First-principles data

Crystal & Space group & Case & Theory & Remark & Result \\
\hline
PtCoZr2 & Pmc21 & - & HSE06 hybrid DFT & - & near-Fermi-level density of states (DOS, window half-width ≈ 0.4 eV) 0.562 states/eV per atom \\
MnY2S4 & Cmc21 & - & r²SCAN+rVV10 & not the ground state & largest local spin magnetic moment μ_spin 4.470 μB \\
NiY2F8 & C2/m & neutral missing F atom (next to 1 Ni and 1 Y), 33-atom simulation cell & HSE06 hybrid DFT & - & average outward movement of the atoms coordinating the defect site -0.114 Å; maximum change in position of a host atom 0.237 Å \\
AlGa3Y4 & Pmm2 & - & r2SCAN meta-GGA & - & near-Fermi-level density of states (DOS, window half-width ≈ 0.4 eV) 0.709 states/eV per atom \\
(100)-oriented Pd3PtP surface & C2/m & 10.9 Å thick layer & r2SCAN meta-GGA & - & work function Φ 4.71 eV \\
GaS2 & P-1 & two-dimensional (2D) nanosheet, 3-layer stack & PBEsol+D3 & - & IP 5.02 eV \\
LaAuO3 & P21/m & neutral Cu interstitial, 30-atom cell & HSE12 & - & calculated widest DOS gap near the Fermi level EF 2.202 eV; calculated HOMO-LUMO gap 2.202 eV; cell spin magnetic moment 1 μB; largest local spin magnetic moment μ_spin 0.497 μB \\
FeIr6Pt & P4/mmm & - & DFT (PBEsol) & - & near-Fermi-level density of states (DOS, window half-width ≈ 0.4 eV) 1.166 states/eV per atom; degree of spin polarisation around EF 14.26 %; largest local spin magnetic moment μ_spin 2.034 μB \\